Computed values

HSE06 with independent particles, at 248 nm predicts that NiMg₃O₄ (space group Pm3̄m) has a refractive-index anisotropy Δn at 248 nm from the HSE06 electronic structure (when below the direct energy gap) of 0.000 and an index of refraction at λ = 248 nm (HSE06, if hν is below the direct bandgap) of 2.07.